Calculated properties

| compound | symmetry | theory | result | experimental value |
|---|---|---|---|---|
| Ni | Fm-3m | LDA | Debye temperature (elastic) 531.7 K | Debye temperature 450 K (fcc) |
| Ge2ZrSiO6 | Pmm2, no. 25 | MACE-MPA-0 (machine-learned potential) | volume 13 Å3/atom | - |